Calculated properties

HfMnRuRh (F$\bar{4}$3m) by DFT (PBEsol) (remark: without LO-TO splitting) → highest-frequency Γ mode without LO–TO splitting 201 cm-1
KTlPb$_{2}$Cl$_{6}$ (R3), +1% biaxial strain in the (10-10) plane by DFT (PBEsol) (remark: without LO-TO splitting) → highest-frequency Γ mode without LO–TO splitting 232 cm-1
Sn$_{3}$As$_{2}$SeS$_{5}$ (P1), +1% biaxial strain in the (010) plane, other dimensions held by PET-OMAD-S (machine-learned potential) (remark: without LO-TO splitting) → highest-frequency Γ mode without LO–TO splitting 339 cm-1
AgSn (P21/m) by PET-OMat-S (machine-learned potential) (remark: without LO-TO splitting) → highest-frequency Γ mode without LO–TO splitting 141 cm-1
Ag$_{2}$InGaTe$_{4}$ (I$\bar{4}$) by PET-OMat-S (machine-learned potential) (remark: without LO-TO splitting) → highest-frequency Γ mode without LO–TO splitting 183 cm-1
KAgAu$_{2}$Se$_{2}$ (C2/m) by DFT (PBEsol) (remark: without LO-TO splitting) → highest-frequency Γ mode without LO–TO splitting 254 cm-1
B19 WIr (Pmma) by vdW-DF2 (remark: without LO-TO splitting) → highest-frequency Γ mode without LO–TO splitting 164 cm-1
CuIn$_{2}$ (I4/mcm), on the lattice of AuIn2 by r2SCAN meta-GGA (remark: without LO-TO splitting) → highest-frequency Γ mode without LO–TO splitting 117 cm-1
LaAlTe$_{2}$ (Pm) by DFT-LDA (remark: without LO-TO splitting) → highest-frequency Γ mode without LO–TO splitting 285 cm-1
NiBi2 (C2/m), +1.6% uniaxial strain along [001] by r2SCAN meta-GGA (remark: without LO-TO splitting) → highest-frequency Γ mode without LO–TO splitting 214 cm-1
Bi2Ir (Fm-3m) by DFT-LDA (remark: without LO-TO splitting) → highest-frequency Γ mode without LO–TO splitting 123 cm-1
Mg2Cd3Se5 (R-3m), +5.4% shear strain between [1-100] and [11-20] by DFT (PBEsol) (remark: without LO-TO splitting) → highest-frequency Γ mode without LO–TO splitting 296 cm-1